We ran r²SCAN on NiGaSi (F-43m) and found that its cell volume per atom is 14 Å³ per atom.